Simulation summary

PET-OMAD-S (machine-learned potential) gives Ta$_{2}$TiVC$_{4}$ (C2/m, no. 12) (-1.2% uniaxial strain along [010]) a strain-induced change in total energy of 1.925 meV per atom and a σ (uniaxial, tension positive) of -4.893 GPa.

PET-OMAD-S (machine-learned potential) predicts that SrCaTa$_{2}$O$_{6}$ (Imm2, no. 44) (-3.6% biaxial strain in the (001) plane) has a strain-induced change in total energy of 26.55 meV per atom and an average in-plane normal stress (+ tensile, − compressive) of -9.793 GPa.

SevenNet-0 (machine-learned potential) predicts that a free-standing 2D crystal of W$_{2}$Se$_{3}$S (+2% biaxial strain in its plane) has a strain-induced change in total energy of 10.38 meV per atom and a mean in-plane 2D stress (positive = tensile) of 2.563 N/m.

PET-OMAD-S (machine-learned potential) gives K$_{2}$CuSb (Cmcm, no. 63) (+1% biaxial strain in the (001) plane) a strain-induced change in total energy of 0.645 meV per atom and an average in-plane normal stress (+ tensile, − compressive) of 0.320 GPa.

r2SCAN+rVV10 gives RuRhCo$_{2}$ (Cmmm, no. 65) (+1.6% biaxial strain in the (001) plane) (remark: doubtful) a strain-induced change in total energy of 7.108 meV per atom and an average in-plane normal stress (+ tensile, − compressive) of 5.644 GPa.

PBE gives a free-standing 2D crystal of WMoSe$_{3}$Te (+1.5% uniaxial strain along a shortest lattice vector) a strain-induced change in total energy of 2.270 meV per atom and a uniaxial stress (tension positive) of 1.434 N/m.

PET-MAD-S 1.6 (machine-learned potential) gives B2 MgSc (Pm$\bar{3}$m, no. 221) (-1.6% uniaxial strain along [110]) a strain-induced change in total energy of 1.441 meV per atom and a σ (uniaxial, tension positive) of -1.217 GPa.

PBE predicts that 2H-ZnSe (+1% uniaxial strain along [0001]) has a strain-induced change in total energy of 0.555 meV per atom and a σ (uniaxial, tension positive) of 0.959 GPa.

PET-OMat-S (machine-learned potential) predicts that Cu2O (Pn-3m) (-0.75% biaxial strain in the (001) plane) has a strain-induced change in total energy of -0.193 meV per atom and an average in-plane normal stress (+ tensile, − compressive) of 0.300 GPa.

MACE-MPA-0 (machine-learned potential) predicts that HfGeSi$_{2}$O$_{8}$ (I$\bar{4}$m2, no. 119) (-3% biaxial strain in the (001) plane, other dimensions held) has a strain-induced change in total energy of 32.38 meV per atom and an average in-plane normal stress (+ tensile, − compressive) of -18.53 GPa.

PBEsol+D3(BJ) predicts that CsRbSnI6 (F-43m) (+1.5% uniaxial strain along [111]) has a strain-induced change in total energy of 0.768 meV per atom and a σ (uniaxial, tension positive) of 0.425 GPa.

PBE+D3(BJ) predicts that 1T-SnSe2 (P-3m1) (+1.5% shear strain between [1-100] and [11-20]) has a strain-induced change in total energy of 0.673 meV per atom and a shearing stress (τ) of 0.558 GPa.

EAM (force field) predicts that CoAl (P2$_{1}$3, no. 198) (+3% biaxial strain in the (111) plane) has a strain-induced change in total energy of 16.78 meV per atom and an average in-plane normal stress (+ tensile, − compressive) of 7.892 GPa.

SevenNet-l3i5 (machine-learned potential) gives PtNiS$_{2}$ (Pmmm, no. 47) (-3% biaxial strain in the (001) plane) a strain-induced change in total energy of 11.84 meV per atom and an average in-plane normal stress (+ tensile, − compressive) of -3.594 GPa.

PET-OMat-S+D3(BJ) (machine-learned potential) predicts that Bi$_{2}$Ru$_{2}$O$_{7}$ pyrochlore (+0.5% biaxial strain in the (001) plane) has a strain-induced change in total energy of 0.575 meV per atom and an average in-plane normal stress (+ tensile, − compressive) of 1.440 GPa.

SevenNet-0 (machine-learned potential) gives Cd$_{5}$SSe$_{2}$Te$_{2}$ (R3m, no. 160) (-1% uniaxial strain along [0001]) a strain-induced change in total energy of 0.428 meV per atom and a σ (uniaxial, tension positive) of -0.429 GPa.